{"formula": "Ga2Ge2InLu3Ni", "sg": "Amm2, #38", "xc": "PET-OMat-S (machine-learned potential)", "formation energy per atom [eV per atom]": -0.5}
{"formula": "Ga2In3N5", "sg": "Cm, #8", "xc": "HSE06 hybrid DFT", "calculated largest energy gap near the Fermi level [eV]": 1.004, "calculated energy of the lowest unoccupied state relative to the highest occupied state [eV]": 1.004}
{"formula": "Ag2AlGaTe6Zn2", "sg": "P1, #1", "xc": "HSE06 hybrid DFT", "average bond length from Al to its 4 closest atoms [Å]": 2.643}
{"formula": "(110) CoNb2Rh surface", "sg": "P4/mmm, #123", "case": "5.9 Å thick film", "xc": "PET-OMat-S (machine-learned potential)", "γ_surf [J m⁻²]": 2.2}
{"formula": "kesterite CZTSe", "case": "substitutional zirconium on the tin site (ZrSn), 1 out of 5", "xc": "optB88-vdW", "calculated energy of the lowest unoccupied state relative to the highest occupied state [eV]": 0.123}
{"formula": "GaY9Zn2", "sg": "Cmmm, #65", "xc": "HSE06 hybrid DFT", "longitudinal wave speed c_L in a polycrystal [km s⁻¹]": 4.361, "transverse sound velocity v_t of the polycrystalline aggregate [km s⁻¹]": 2.591, "Debye characteristic temperature from elastic data [K]": 278.9}
{"formula": "C6NbTa4Ti", "sg": "Pmm2, #25", "case": "substitutional tin on the niobium site (SnNb), 1 out of 4", "xc": "vdW-DF3-opt1", "remark": "doubtful: it includes the strain energy of another functional's geometry", "energy of substitution [eV]": 5.7}
{"formula": "(110) H6RuSr2 surface", "sg": "Fm-3m, #225", "case": "10.6 Å thick film", "xc": "DFT (PBEsol)", "E_vac − E_VBM [eV]": 3.9}
{"formula": "MgCu2Se2", "sg": "R-3m", "case": "(11-20) surface, 11.7 Å film", "xc": "PBEsol+D3", "calculated minimum vertical band gap [eV]": 0.697}
{"formula": "KAgCO3 (potassium silver carbonate)", "sg": "Pcca, #54", "case": "substitutional germanium on the carbon site (GeC), 25% Ge doping", "xc": "HSE06 hybrid DFT", "calculated largest energy gap near the Fermi level [eV]": 3.460, "calculated energy of the lowest unoccupied state relative to the highest occupied state [eV]": 3.460}
{"formula": "(010) AsCsZn surface", "sg": "C2/m, #12", "case": "6.3 Å thick film", "xc": "HSE12s", "calculated minimum vertical band gap [eV]": 1.271}
{"formula": "ScZrCu4Ga2", "sg": "P-6m2", "case": "(11-20) surface, 8.3 Å film", "xc": "BEEF-vdW", "density of electronic states g(E) within roughly 0.2 eV on either side of the Fermi level [states/eV per atom]": 0.816}